Calculated properties

We ran GGA-PBE on a neutral Ge vacancy (4-fold site) in orthorhombic ordered Ge1.5Si1.5N4 (Imm2, no. 44) (28-atom cell, from the pure elements) (remark: doubtful) and found that its E_f is 7.29 eV.
We ran LDA on tetragonal ordered Zr0.75Ti0.25O2 (I-42m, no. 121) and found that its calculated density is 5.835 g/cm^3, its ⟨d_NN⟩ is 1.971 Å, its a is 4.992 Å, its unit-cell parameter c is 10.27 Å and its average distance between Zr and its 4 nearest neighbours is 2.083 Å.
We ran GGA-PBE on the (010) surface of TiTaSi4 (Amm2) (5.3 Å film) and found that its surface energy is 1.90 J m⁻².
We ran PBE+D3(BJ) on a Cl substitutional on Br in orthorhombic antimony sulfobromide (Pnma, no. 62) (1 in 8) and found that its ΔE_sub is -0.12 eV.
We ran GGA-PBE on Li3Cu (Pm-3m) and found that its volume per atom is 15.4 Å³/atom.
When ferroelectric sodium nitrite(010) (10.8 Å film) is calculated with r²SCAN, the surface energy is 0.45 J m⁻².
We ran GGA-PBEsol on a neutral O vacancy (4-fold site) in rhombohedral KLiTa2O6 (R3, no. 146) (30-atom cell, from the pure elements) and found that its E_f is 6.08 eV.
We ran MACE-MPA-0 (machine-learned potential) on tetragonal KLaTi2O6(100) (I-42m, no. 121) (8.2 Å film) and found that its surface energy is 0.79 J m⁻².
We ran HSE on PbSnSSe (R3m) and found that its theoretical E_gap is 0.44 eV.
When cubic ordered Na0.75Li0.25Cl (P-43m, no. 215) is calculated with GGA-PBE, the static relative permittivity is 4.1.
In the lab, Fe0.5Ni0.5 (alloy, Fm-3m) shows an ordered moment of 2.54 μB (single crystal, for Fe, 300 K, disordered, neutron scattering). When L10 NiFe is calculated with GGA-PBE, the DOS near E_F (about ±0.2 eV) is 0.617 states/eV per atom, the Fermi-surface average of v_F is 4.572 10⁵ m/s, the spin polarization ratio near the Fermi energy is -31.32 % and the largest atomic spin magnetic moment is 2.551 μ_B.
We ran r²SCAN+SOC on monoclinic Ti6GaAl5(001) (C2/m, no. 12) (5.9 Å film) and found that its WF is 4.17 eV.
When Ta4Fe4BiSb3 (P-43m) is calculated with r²SCAN, the calculated density is 12.01 g/cm^3, the ⟨d_NN⟩ is 2.566 Å, the a is 5.947 Å, the average distance between Sb and its 4 nearest neighbours is 2.566 Å and the average distance between Bi and its 4 nearest neighbours is 2.603 Å.
When rhombohedral PtTe(10-11) (R-3m, no. 166) (13.5 Å film) is calculated with GGA-PBEsol, the ⟨d_NN⟩ is 2.570 Å, the height difference between the highest and lowest nuclei in the film is 14.01 Å and the min. internuclear distance is 2.557 Å.
We ran PBE+D3(BJ) on a neutral P vacancy (site 2 of 2) in trigonal Al6P5N (P31m, no. 157) (36-atom cell, from the pure elements) (remark: doubtful: it includes the strain energy of another functional's geometry) and found that its E_f is 4.07 eV.
We ran LDA on tetragonal PdNi2(101) (I4/mmm, no. 139) (12.9 Å film) and found that its net spin moment is 0.57 μB per atom.
When a Si substitutional on Ga (site 3 of 4) in trigonal ordered GaSe0.75S0.25 (P3m1, no. 156) (1 in 16) is calculated with PBE+D3(BJ), the a is 3.741 Å, the unit-cell parameter c is 15.72 Å, the ⟨d⟩ from the doped site to its 4 NNs is 2.392 Å and the relative variation of the volume per atom is -0.647 %.
We ran GGA-PBEsol on tetragonal sodium tetraselenophosphate(100) (P-421c, no. 114) (11.1 Å film) (remark: doubtful: it includes the strain energy of another functional's geometry) and found that its surface energy is 0.28 J m⁻².
When AlIn3P4 (P-43m) is calculated with GGA-PBEsol, the hole conductivity effective mass (directional harmonic mean) is 0.220 m₀, the G_VRH is 35.13 GPa, the Young's modulus E in the Hill approximation is 90.58 GPa, the energy relative to the composition-weighted average of AlP and InP in their F-43m forms is 7.602 meV/atom, the Poisson's ratio ν_H in the Hill approximation is 0.289 and the theoretical Vickers hardness (H_v, empirical model) is 5.305 GPa.
When a neutral Zn-on-Mg antisite defect in rhombohedral MgZnSi2O6 (R3, no. 146) (40-atom cell, from the pure elements) is calculated with MACE-MPA-0 (machine-learned potential), the E_f is 3.05 eV.
When an atomically thin sheet of Si3H (with Cl for the outermost H) is calculated with r²SCAN, the ionization potential is 5.97 eV.
When Heusler Co2MnGa(110) (4.0 Å film) is calculated with GGA-PBEsol, the ⟨d_NN⟩ is 2.377 Å, the height difference between the highest and lowest nuclei in the film is 2.417 Å and the min. internuclear distance is 2.355 Å.
We ran GGA-PBE on a neutral Rh vacancy in cubic MgZnRh4O8 (F-43m, no. 216) (28-atom cell) and found that its net magnetic moment of the simulation cell (spin only) is 0.917 μ_B and its largest atomic spin magnetic moment is 0.178 μ_B.
When the (100) surface of Ge3Si (P-4m2) (13.9 Å film, hydrogen-capped) is calculated with r²SCAN, the E_vac − E_CBM is 3.44 eV.
As measured, CdF2 (Fm-3m) has an ionisation energy of 11.7 eV (photoemission threshold, UPS). We ran GGA-PBEsol on the (110) surface of fluorite CdF2 (Fm-3m) (3.9 Å film) and found that its ionization potential is 7.87 eV.
We ran SevenNet-l3i5 (machine-learned potential) on tetragonal Ba2SnTiO6 (P4mm, no. 99) and found that its volume per atom is 14.1 Å³/atom.
We ran GGA-PBEsol on Zn substituting for Ga in CaGaGeH (P3m1) (1 in 9) (remark: doubtful: it includes the strain energy of another functional's geometry) and found that its ΔE_sub is 0.47 eV.
We ran r²SCAN on a Cd substitutional on Al in rhombohedral yttrium orthoaluminate (R-3c, no. 167) (1 in 8) and found that its net magnetic moment of the simulation cell (spin only) is 1 μ_B and its largest atomic spin magnetic moment is 0.095 μ_B.
When orthorhombic Ag2CuAl2 (Immm, no. 71) is calculated with AM05, the theoretical E_gap is 0.00 eV.
We ran SCAN on trigonal ordered Ta0.5Nb0.5N (P321, no. 150) (remark: doubtful) and found that its DOS near E_F (about ±0.4 eV) is 0.120 states/eV per atom.
We ran LDA on rhombohedral InGaS3 (R3c, no. 161) (remark: doubtful: the gap is so narrow that the bands may be inverted) and found that its hole conductivity effective mass (directional harmonic mean) is 0.590 m₀.
When orthorhombic ordered Ge0.5Si0.5O2(110) (C2221, no. 20) (15.0 Å film) is calculated with GGA-PBEsol, the ionization potential is 8.29 eV.